monoclinic GePt4Si3Ta4 (Cm)
functional: DFT-r2SCAN
average nearest-neighbor distance around Ge (CN = 11): 2.787 Å
average nearest-neighbor distance around Si (CN = 11): 2.776 Å